DFT results

Calculations on Fe5Co2Pd (I-4m2) (+1% biaxial strain in the (001) plane) with DFT (r2SCAN) yield an electronic DOS in a window of about ±0.2 eV centered on the Fermi energy of 0.697 states/eV per atom, a spin polarization near E_F of -65.10 % and a maximum site-projected spin moment of 2.930 Bohr magnetons.
Calculations on rhombohedral Mo₃Ru₄Zn intermetallic (#166) with r2SCAN+SOC yield an electronic DOS in a window of about ±0.2 eV centered on the Fermi energy of 1.025 states/eV per atom.